DFT results

## ZnCd3Se2Te2 [No. 38]
r2SCAN results
volume: 30.3 Å³ per atom

## Ba4ZnAl [P4/mmm]
SCAN results
remark: doubtful
density of states within about 0.2 eV of the Fermi level: 0.726 states/eV per atom

## BaCaZnCd intermetallic [No. 216]
SCAN+rVV10 results
density of states within about 0.2 eV of the Fermi level: 0.784 states/eV per atom
mean Fermi velocity: 4.395 10⁵ m/s

## SnGe2SiO8 [No. 12]
PET-OMat-S (machine-learned potential) results
remark: without LO-TO splitting
top optical phonon: 783 cm⁻¹